HSE gives P on Cl's site in free-standing monolayer ZrNCl (β) (remark: such sites, shapes and spins missed their lab check) a N_↑ − N_↓ (q = -2) of 0.0 μB, a distance from P to the nearest Zr atom, charge state q = -2 of 2.57 Å and a P Bader charge, charge state -2 of -1.29 e. HSE gives a Ga dangling bond with three As back-bonds plus an added Cl atom near the interface between Al2O3 and In0.5Ga0.5As(110) (1.1 Å inside In0.5Ga0.5As from interface 1, the top In0.5Ga0.5As (110) surface capped by Al2O3) (remark: one site in one model; the passivant also bonds to other atoms) a total spin magnetic moment (q = 0) of 0.00 μB, a nearest-neighbor distance of the Cl atom, to Ga, charge state 0 of 2.379 Å and an intrinsic atomic orbital charge, Cl atom, q = 0 of -0.23 e. HSE predicts that Mg on In's site near the interface of amorphous HfO2 on amorphous In3GaZn2O8 (1.1 Å into the amorphous In3GaZn2O8 from interface 2, at a site bonded to 6 O) (remark: one site in one model) has a total spin magnetic moment (q = +1) of 0.00 μB, a nearest-neighbor distance of the Mg atom, to O, charge state +1 of 2.087 Å and an intrinsic atomic orbital charge, Mg atom, q = +1 of 1.66 e. HSE gives a missing Si atom near the SiO2/4H-SiC(11-20) interface (at a depth of 2.3 Å in the 4H-SiC from interface 1, site bound to 4 C) (remark: one site in one model; the defect moves or rebonds away from this site; its rebonding leaves an atom further out short of a bond) a total spin magnetic moment (q = +2) of 0.00 μB and a minimum C–C distance across the vacancy (q = +2) of 1.49 Å.